Simulation summary

formula  system  theory  remark  result
atomic Cl adlayer on Hf/N-terminated HfN(100)  1.03 nm² cell  r2SCAN+rVV10//rev-vdW-DF2  not checked against measurements; the surface itself rearranges; at best metastable in rev-vdW-DF2; a forced packing, past saturation; the program warned about an electronic state  average formation energy per adsorbate at a coverage of 12.7 nm⁻², relative to gas-phase Cl2 -2.33 eV
CH on Ni/Si-terminated NiSi(111) in the presence of preadsorbed silicon (10.4 × 10¹⁴ atoms/cm²)  1.16 nm² cell  rev-vdW-DF2  this method missed its lab check on clean surfaces  E_f (vs. CH4(g), H2(g)) 0.40 eV; adsorption energy penalty vs. the clean surface (positive = weaker binding) -0.54 eV
a-SiO2 with an OH site density of 4.1 sites/nm²  reaction O-[C4H12NSi]* + Ru(EtCp)(dmpd) → O-Ru(EtCp)* + [C4H12NSi]dmpd (Ru(EtCp)(dmpd) = (2,4-dimethylpentadienyl)(ethylcyclopentadienyl)ruthenium) at a full inhibitor layer of bis(dimethylamino)dimethylsilane (bound by SiMe2(NMe2)2 + H* → SiC4H12N* + C2H7N; 2.1 per nm²), 1.45 nm² cell  optB88-vdW//r2SCAN+rVV10  not checked against measurements; from a constrained structure, not a true saddle; one patch of a glass that a learned potential made; the slab has a lower form  transition-state energy relative to the separated reactants 2.86 eV; activation energy Ea referenced to the adsorbed state 3.97 eV
anatase TiO2 with 2 Y for Ti and 2 interstitial H in 8 formula units  lowest arrangement found, stress-free, space group P1  r2SCAN+rVV10  not checked against measurements; the anatase cell is partly reconstructed  average Ti–ligand bond length 1.911 angstrom; shortest Ti–ligand distance 1.834 angstrom; Ti effective coordination number 5.1; largest titanium shift from the ideal position 0.75 angstrom; average Y–ligand bond length 2.312 angstrom; shortest Y–ligand distance 2.204 angstrom
V–La pair (neutral atoms, isolated)  lowest electronic state found, positive if the La end is positive  scalar-relativistic r2SCAN  -  permanent dipole moment (PDM) at R = 2.2 Å 3.62 D
Ne–Co pair (neutral atoms, isolated)  lowest electronic state found, relative to the separate atoms  scalar-relativistic PBE0  not checked against measurements  interaction energy at a separation of 1.6 Å 2.768 eV; interaction energy at a separation of 1.8 Å 1.325 eV; interaction energy at a separation of 2 Å 0.757 eV; interaction energy at a separation of 2.2 Å 0.483 eV; interaction energy at a separation of 2.4 Å 0.300 eV; interaction energy at a separation of 2.6 Å 0.180 eV
β-gallia  carbon-silicon pair (C_O–Si_Ga), in its lowest form at each charge  HSE06 hybrid DFT  the pair may not be bound; the supercell may bias an open shell's anisotropy; not checked against measurements  CTL (+1/0) referenced to the valence band edge, cell volume changed hydrostatically by -1.5% 3.019 eV; CTL (+1/0) referenced to the valence band edge, cell volume changed hydrostatically by +1.5% 3.029 eV; (+1/0) charge transition level above the VBM at -2% biaxial strain in the (001) plane 2.786 eV; (+1/0) charge transition level above the VBM at +2% biaxial strain in the (001) plane 3.140 eV; CTL (+1/0) referenced to the valence band edge at -1% strain, uniaxial loading along [100] 2.946 eV; CTL (+1/0) referenced to the valence band edge at +1% strain, uniaxial loading along [100] 3.098 eV
a-In-Ga-O (In:Ga = 1:2) containing an O_i defect  at a site where it rests at charge 0 as a peroxide ion, with O bonded to Ga at 1.82 Å, and O bonded to Ga at 1.81 Å, Ga at 2.22 Å, Fermi level at the conduction band minimum, against ½O2  HSE06 (relaxed in HSE06)  a learned potential made the glass; not checked against measurements, and a related check on crystals missed; one site in one model  E_form, charge state 0 1.19 eV